We ran HISS on a substitutional fluorine impurity (F_O) in low-density (5.53 g cm⁻³) amorphous InGaZnO4 (n-type limit (EF at the CBM), chemical potentials set by ½F2 and ½O2, original first shell of the O site: Zn at 1.96 Å, In at 2.05 and 2.07 Å) (remark: a learned potential made the glass; not checked against measurements; one site in one model) and found that its formation energy (charge +1) is -0.64 eV.
When CH3C(CH3)N on the (321) surface of molybdenum is calculated with RPBE//rev-vdW-DF2 (remark: the same calculation in rev-vdW-DF2 missed its lab check), the formation energy (against CH4(g), NH3(g) and H2(g)) is 2.28 eV.
When MoO_ad on the Si-terminated (112) facet of tetragonal MoSi2 in the presence of 16.9 preadsorbed silicon atoms per nm² (simulation cell of 1.24 nm² in the surface plane) is calculated with optB88-vdW//rev-vdW-DF2 (remark: the same calculation in rev-vdW-DF2 missed its lab check on clean surfaces; the surface itself rearranges; the layer rearranges into a lower form than its reference; the layer has a lower arrangement that the search missed), the formation energy (against Mo(s), H2O(g) and H2(g)) is -0.29 eV and the change in adsorption energy from the clean surface (positive if weaker) is 0.42 eV.
We ran r2SCAN+rVV10//rev-vdW-DF2 on c-CH(O)CH2CH2CHCHCH2CH2CH/Ir(211) (remark: the same calculation in rev-vdW-DF2 missed its lab check) and found that its formation energy (against H2O(g), CH4(g) and H2(g)) is 6.24 eV.
When cyclo[CH2CH2CH2CH2CH2CH] adsorbed on Ru(10-15) is calculated with rev-vdW-DF2 (remark: this method missed its lab check), the formation energy (against CH4(g) and H2(g)) is 3.28 eV.
When the SiHCl/TiSi2(021) adsorption system (C49 phase, Si outermost layer, axes ordered a < c < b) is calculated with optB88-vdW//rev-vdW-DF2 (remark: the same calculation in rev-vdW-DF2 missed its lab check), the formation energy (against SiH4(g), HCl(g) and H2(g)) is -1.45 eV.
We ran optB88-vdW//rev-vdW-DF2 on CHC(C)O on the (211) surface of rhodium (remark: the same calculation in rev-vdW-DF2 missed its lab check) and found that its formation energy (against CH4(g), H2O(g) and H2(g)) is 3.48 eV.
We ran rev-vdW-DF2 on CHCHCHCC adsorbed on the Al-terminated θ-CuAl2(001) surface (remark: this method missed its lab check) and found that its formation energy (against CH4(g) and H2(g)) is 6.25 eV.